Computed values

PBE gives Al4InScN6 in Cm (ε_biax = +3% in the (001) plane, all other strains zero) an electron band mass of 0.28 mₑ.
PBE gives MgHfO3 in C2/m an electron band mass of 0.42 mₑ.